Calculated properties

DD-r2SCANH+SOC predicts that rhombohedral Sc3Ga2Al2N7 (R3m) has a calculated E_g (direct) of 2.637 eV.
r2SCAN+rVV10 gives WOBr2I2 (P1) a formation enthalpy of -1.05 eV atom⁻¹.